Within transition-state theory on rev-vdW-DF2//r²SCAN+rVV10 (no better than guessing on published processes), the initial uptake of MoO2Cl2 with no inhibitor on H-terminated Si(110) with every top Si atom bearing one H, relative to amorphous HfO2 carrying 6.7 OH per nm² (precursor supplied at 10 Pa) (remark: this method missed its lab check on sticking probabilities; first steps on ideal surfaces, not a film's selectivity; one patch of a glass that a learned potential made; the limits are for a further step that takes 1 s or no time; this approach missed its lab check on selectivity) is found to have a lower limit of log10 of the uptake rate on hydrogen-terminated silicon (110) over that on HfO2 at 250 °C of -13.8, a lower limit of log10 of the uptake rate on hydrogen-terminated silicon (110) over that on HfO2 at 400 °C of -14.2, a lower limit of log10 of the uptake rate on hydrogen-terminated silicon (110) over that on HfO2 at 550 °C of -11.9 and an upper limit of log10[r(Si(110)-H)/r(HfO2)] at 550 °C of -7.5.